DFT results

At the PET-MAD-S 1.6 (machine-learned potential) level, a neutral Ta-on-Ge antisite in Ta4AlGe (I422) (24-atom cell, from the pure elements) shows an E$_{form}$ of 3.63 eV.
According to r2SCAN, the neutral $\mathrm{Pd_{Ag}}$ defect (site 1 of 3) in Pd-Ag compound Pd$_{2}$Ag$_{5}$ (C2/m, no. 12) (supercell size: 28 atoms, chemical potential limit: Ag-rich) has an E$_{form}$ of 0.15 eV.
According to LDA, the neutral $\mathrm{v_{Te}}$ defect (site 1 of 3) in Ga$_{8}$Te$_{3}$Se$_{4}$S (Pm, no. 6) (32-atom supercell, elemental reference states) (remark: doubtful: it includes the strain energy of another functional's geometry) has an E$_{form}$ of 2.45 eV.
At the AM05 level, the neutral $\mathrm{Au_{i}}$ defect in EuGe2-type BaSi$_{2}$ (supercell size: 27 atoms, chemical potential limit: Ba-rich) (remark: doubtful: it includes the strain energy of another functional's geometry) shows an E$_{form}$ of 1.17 eV.
According to HSE06, the neutral $\mathrm{v_{Ga}}$ defect (site 2 of 3) in Mg-Y-Ga compound MgY$_{4}$Ga$_{3}$ (P4/mmm, no. 123) (32-atom supercell, elemental reference states) (remark: doubtful: it includes the strain energy of another functional's geometry) has an E$_{form}$ of 2.58 eV.
At the MACE-MPA-0 (machine-learned potential) level, the neutral $\mathrm{Al_{Co}}$ defect (site 1 of 2) in Ti$_{2}$IrRhCo$_{2}$Al$_{2}$ (P-4m2, no. 115) (32-atom supercell, elemental reference states) shows an E$_{form}$ of 0.76 eV.
According to PBEsol, the neutral $\mathrm{O_{i}}$ defect in Ru-Rh-Al compound RuRh$_{3}$Al$_{4}$ (Pmmm, no. 47) (32-atom supercell, elemental reference states) has an E$_{form}$ of 0.76 eV.
At the r2SCAN level, a neutral Co vacancy in YCoIn5 (P4/mmm) (28-atom cell, from the pure elements) shows an E$_{form}$ of 0.38 eV.
At the PET-MAD-S 1.6 (machine-learned potential) level, the neutral $\mathrm{v_{Cu}}$ defect in Sr-Cu-Sn compound Sr$_{3}$Cu$_{2}$Sn$_{7}$ (P2/m, no. 10) (24-atom supercell, elemental reference states) shows an E$_{form}$ of 0.30 eV.
According to r2SCAN+D4, a neutral As vacancy (next to 1 B and 3 Ga) in GaBAs2 (P3m1) (36-atom cell, from the pure elements) has an E$_{form}$ of 1.59 eV.
At the r2SCAN level, a neutral H interstitial in LaY4Se5 (R-3m) (30-atom cell, from the pure elements) shows an E$_{form}$ of -0.18 eV.
At the HSE06 level, the neutral $\mathrm{Pt_{Ni}}$ defect (next to 4 Fe, 2 Ni, 2 Pd and 4 Pt) in Fe-Pt-Pd-Ni compound Fe$_{3}$Pt$_{4}$PdNi$_{4}$ (Pm, no. 6) (24-atom supercell, elemental reference states) (remark: doubtful: it includes the strain energy of another functional's geometry) shows an E$_{form}$ of 0.09 eV.
At the LDA level, the neutral $\mathrm{v_{K}}$ defect in KLaSiSe$_{4}$ (P2$_{1}$, no. 4) (28-atom supercell, elemental reference states) (remark: doubtful: it includes the strain energy of another functional's geometry) shows an E$_{form}$ of 3.72 eV.
At the HSE06+D3(BJ) level, a neutral Te interstitial in Hf3S2Se3Te (Cm) (27-atom cell, from the pure elements) (remark: doubtful: it includes the strain energy of another functional's geometry) shows an E$_{form}$ of 1.99 eV.
At the PET-OMat-S (machine-learned potential) level, the neutral $\mathrm{v_{B}}$ defect in scandium aluminum boride ScAl$_{2}$B$_{6}$ (P6/mmm, no. 191) (54-atom supercell, elemental reference states) shows an E$_{form}$ of 2.29 eV.
According to r2SCAN, a neutral Pd vacancy (4-fold site) in Y2Pd3CuGa4 (P-4m2) (30-atom cell, from the pure elements) has an E$_{form}$ of 1.48 eV.
At the PBEsol level, a neutral N vacancy (site 5 of 7) in Ga4Al3N7 (Cm) (28-atom cell, from the pure elements) shows an E$_{form}$ of 4.07 eV.
According to MACE-MPA-0 (machine-learned potential), the neutral $\mathrm{Co_{Ni}}$ defect in Co-Ni-Al compound Co$_{2}$NiAl$_{3}$ (P3m1, no. 156) (54-atom supercell, elemental reference states) has an E$_{form}$ of 0.22 eV.
According to r2SCAN, the neutral $\mathrm{Ba_{i}}$ defect in Ba-Ga-Al compound BaGaAl (P3m1, no. 156) (54-atom supercell, elemental reference states) has an E$_{form}$ of 2.00 eV.
According to PBEsol, the neutral $\mathrm{v_{Si}}$ defect (site 5 of 6) in GeSi$_{5}$ (R3, no. 146) (supercell size: 48 atoms, chemical potential limit: Si-rich) has an E$_{form}$ of 3.04 eV.
At the r2SCAN level, the neutral $\mathrm{Cu_{i}}$ defect in GaAl$_{3}$P$_{2}$As$_{2}$ (R3m, no. 160) (32-atom supercell, elemental reference states) shows an E$_{form}$ of 2.23 eV.
According to PBEsol, the neutral $\mathrm{v_{Al}}$ defect (site 4 of 7) in Al$_{7}$P$_{4}$As$_{3}$ (Cm, no. 8) (42-atom supercell, elemental reference states) (remark: doubtful) has an E$_{form}$ of 5.16 eV.
At the r2SCAN level, a neutral Mg vacancy in MgAg2SiS4 (I-42m) (32-atom cell, from the pure elements) shows an E$_{form}$ of 4.61 eV.
According to PBEsol, the neutral $\mathrm{Cu_{Zn}}$ defect in Cu-Zn compound Cu$_{7}$Zn (Fm-3m, no. 225) (supercell size: 32 atoms, chemical potential limit: Cu-rich) has an E$_{form}$ of -0.06 eV.
According to r2SCAN, the neutral $\mathrm{v_{Ni}}$ defect in Li$_{3}$SbNi$_{2}$O$_{6}$ (C2/m, no. 12) (36-atom supercell, elemental reference states) has an E$_{form}$ of 2.85 eV.
At the PBEsol level, the neutral $\mathrm{v_{Pd}}$ defect (site 2 of 3) in Pd-Cu-Ga compound Pd$_{5}$CuGa$_{6}$ (C2/m, no. 12) (36-atom supercell, elemental reference states) shows an E$_{form}$ of 1.01 eV.
According to TM, the neutral $\mathrm{v_{Li}}$ defect in Li$_{2}$HgSiSe$_{4}$ (I-42m, no. 121) (32-atom supercell, elemental reference states) (remark: doubtful: it includes the strain energy of another functional's geometry) has an E$_{form}$ of 3.10 eV.
According to PBEsol, the neutral $\mathrm{v_{Co}}$ defect (next to 12 Co) in Fe-Co compound FeCo$_{3}$ (R-3m, no. 166) (supercell size: 36 atoms, chemical potential limit: Fe-rich) has an E$_{form}$ of 2.18 eV.
At the r2SCAN level, the neutral $\mathrm{Zn_{Si}}$ defect (8-fold site) in scandium platinum zinc silicide Sc$_{2}$Pt$_{4}$ZnSi$_{3}$ (P-4m2, no. 115) (30-atom supercell, elemental reference states) shows an E$_{form}$ of 0.52 eV.
At the r2SCAN level, a neutral N vacancy (next to 4 Ta) in Ta3NbC2N2 (P3m1) (32-atom cell, from the pure elements) shows an E$_{form}$ of 2.19 eV.
According to PBEsol+D3(BJ), the neutral $\mathrm{v_{P}}$ defect (site 1 of 2) in potassium sodium magnesium phosphide KNaMg$_{2}$P$_{2}$ (P4mm, no. 99) (24-atom supercell, elemental reference states) (remark: doubtful: it includes the strain energy of another functional's geometry) has an E$_{form}$ of 3.51 eV.
According to PBEsol, the neutral $\mathrm{v_{Te}}$ defect (site 2 of 6) in magnesium cadmium zinc telluride MgCd$_{2}$Zn$_{3}$Te$_{6}$ (Pm, no. 6) (24-atom supercell, elemental reference states) has an E$_{form}$ of 2.95 eV.